Computed values

compound & system & functional & remark & result \\
\hline
Si(111) with one H on each top Si atom & etch step (*Si)2SiF2 + HF(g) + H2O(g) → (*Si)SiF3 + *SiH + H2O(g) (HF breaking the Si-Si back bond, with H2O as the proton's relay; once the site has reacted with 1 HF), 1.15 nm² supercell & ωB97M-V//r2SCAN+rVV10 with a CCSD(T) cluster correction & not checked against measurements & co-adsorption energy of both molecules before reaction (negative if bound) -0.66 eV; reaction energy (from the separated reactants to the separated products) -1.27 eV; reaction energy (from the separated reactants to the adsorbed products, before desorption) -1.48 eV; desorption energy of the gaseous product 0.21 eV \\
β-phase Si₃N₄ (0001) surface functionalized with NH₂ at 6.0 groups/nm² and NH at 6.0 groups/nm² & etch step (*N)2(*NH)Ti(NH2) + HF(g) + H2O(g) → (*N)2(*NH)TiF + H2O(g) + NH3(g) (HF replacing NH2, with H2O as the proton's relay; Ti in place of the reacting Si atom), cell area 1.50 nm² & r2SCAN+rVV10 & not checked against measurements & co-adsorption energy of both molecules before reaction (negative if bound) -1.38 eV; reaction energy (from the separated reactants to the separated products) -1.36 eV; reaction energy (from the separated reactants to the adsorbed products, before desorption) -2.17 eV; desorption energy of both gaseous products 0.81 eV \\
α-cristobalite SiO2(101) with 4.9 single silanols per nm² & etch step (*O)3SiH + HF(g) + H2O(g) → (*O)3SiF + H2(g) + H2O(g) (HF replacing H, with H2O as the proton's relay), 1.63 nm² cell & HSE06-D3(BJ)//r2SCAN+rVV10 & not checked against measurements & co-adsorption energy of both molecules before reaction (negative if bound) -1.29 eV; reaction energy (from the separated reactants to the separated products) -1.31 eV; reaction energy (from the separated reactants to the adsorbed products, before desorption) -2.06 eV; desorption energy of both gaseous products 0.74 eV \\